Q: What does RPBE give for the (310) Ta4N5 surface (I4/m) (slab: large)?
A: The Ead of H using RPBE is 0.02 eV.

Task: estimate the DFT-r2SCAN result for the (10-14) surface of CaMn(BO3)2 (R-3) (on: cation) (remark: with the H2O split).
Answer: H2O adsorption energy at a metal or metalloid cation site -1.27 eV and relative energy of adsorption ΔEad(H2O) − ΔEad(NH3) at a surface metal or metalloid ion 0.35 eV

Q: What does DFT-r2SCAN give for BiAsO4 (C2/c)?
A: The net magnetization is 0.0 μB per atom.

Task: estimate the r²SCAN with independent particles and HSE06's gap, at long wavelengths result for Na3GaSiO5 (Pna2_1) (gap: HSE06, wavelength: 589, thickness: 500).
Answer: static refractive index in the independent-particle approximation 1.58 and IPA birefringence Δn(0) in the static limit 0.016

Q: What does DFT-r2SCAN give for Sn3VMo3SbO16 (Cmm2)?
A: The crystal elongation from the Wulff construction is 1.15, the flatness of the Wulff construction is 1.01, the area-weighted mean surface energy from the Wulff construction is 0.59 J/m2 and the energy of formation of a 5 nm nanocrystal is -1.877 eV per atom.

Task: estimate the r²SCAN+rVV10 result for HoOCl (P4/nmm).
Answer: compression modulus 92 GPa

Q: What does r²SCAN+rVV10 give for Sr2BeSi (P6_3/mmc)?
A: The mass per unit volume is 2.98 g/cm³, the energy relative to competing phases is 95 meV atom⁻¹, the cohesion energy is 3.42 eV per atom and the density of states at the Fermi level is 0.32 per eV per atom.

Task: estimate the DFT-r2SCAN result for the (311) TaMnCu6 surface (Fm-3m).
Answer: surface energy 1.7 J/m2

Q: What does r²SCAN+rVV10 give for the (001) Cs2ZnSnS4 surface (Fddd)?
A: The ionization potential is 5.1 eV.

Q: What does DFT-r2SCAN give for DyPaO4 (P4_2/mmc)?
A: The mass per unit volume is 9.88 g/cm³ and the energy relative to competing phases is -167 meV atom⁻¹.

Task: estimate the DFT-r2SCAN result for Ba3Sc2HfO8 (P4/mmm).
Answer: modulus of rigidity 72 GPa and modulus of elasticity 182 GPa

Task: estimate the r²SCAN+rVV10 result for Mg5O4Te (P-42_1m) (remark: no self-trapped carrier was found).
Answer: hole self-trapping energy 0.00 eV